Ba2LaSc2AlO8 [#26] by r²SCAN => average volume per atom 14.3 Å^3/atom
Ti3Mo18Re6Se32 [P1] by r²SCAN => G 28 GPa, elastic modulus 70 GPa